LAK on r2SCAN geometries gives SiGe (F-43m) with N replacing 3.12% of the Si atoms (7.3×10²⁰ cm⁻³) (ordered alloy, periodic array of neutral dopants, at the undoped r2SCAN lattice, no spin-orbit coupling) (remark: not checked against measurements) a calculated mean energy of the in-gap impurity band above the valence band maximum of 0.66 eV, a calculated lower edge of the in-gap impurity band relative to the VBM of 0.16 eV, a calculated energy above the VBM of the top of the impurity band in the bandgap of 0.80 eV, an electron occupancy of the impurity band in the bandgap of 50 %, a degree of localisation on N of the impurity band in the gap of 13 % and a weight of the in-gap impurity band on the neighbors of N of 38 %.

rev-vdW-DF2 gives subsurface interstitial F under the Al/Co-terminated CoAl(110) surface (1.5 F atoms/nm², most stable site up to 2.15 Å deep) a Δz of F from the topmost clean-surface atoms (positive outward) of -1.35 Å, a shortest d(F–Al) of 1.90 Å, a shortest d(F–Co) of 1.93 Å and a Bader charge of the fluorine atom of -0.95 e.

PBE0-D3(BJ)/SMD//B3LYP-D4 with no outer waters gives the aqueous conversion of [Sc(H2O)7]³⁺ (capped octahedral, singlet) to [Sc(H2O)8]³⁺ (square antiprismatic, singlet) (balanced by liquid water) (remark: not checked against measurements) a standard Gibbs energy difference (products − reactants) at 25 °C of 12.3 kJ mol⁻¹.

r²SCAN predicts that germanium at the Σ13 (431)[-111] symmetric tilt boundary of body-centered cubic Mo (substituting on the most open Mo site, one solute atom per 1.01 nm²) (remark: this method missed its lab check) has a solute segregation energy, referenced to a substitutional site in bulk Mo (negative values favour segregation) of -0.16 eV.